Formula & Space group & Case & Theory & Remark & Result \\
\hline
zinc-blende GaAs & F-43m & Be on Ga's site next to O on As's site, charge -1, spin 1/2, about Cs symmetry, nucleus: Ga with 4 As at 2.45 to 2.46 Å, 4.05 Å from the atom with the most spin, mean of 2 alike & DD-PBE0 on HSE06 geometries & this charge is never the stable one; the isotropic part lacks core polarization & ⁶⁹Ga isotropic hyperfine coupling 138 MHz; dipolar hyperfine coupling T(⁶⁹Ga) (A∥ = A_iso + 2T) 5.13 MHz \\
O_i defect in amorphous In-Ga-Zn oxide, cation ratio In:Ga:Zn = 1:3:2 & - & mean over 4 sites with 2 Ga + 1 Zn around the defect's anion, Fermi level at the conduction band minimum, against ½O2 & HSE06 hybrid DFT & a learned potential made the glass; not checked against measurements, and a related check on crystals missed & defect formation energy, q = -2 -2.01 eV \\